Crystal; Symmetry; System; Theory; Remark; Midgap formation energy [eV]
alpha-strontium carbodiimide; -; strontium vacancy defect, Δμ at the growth limit of lowest defect ΔH_f; r²SCAN with HSE06 band edges; further charges may be stable; 3.77
rutile SnO2; P42/mnm; Sn vacancy, in the growth that favours it most; r²SCAN with HSE06 band edges; -; 9.00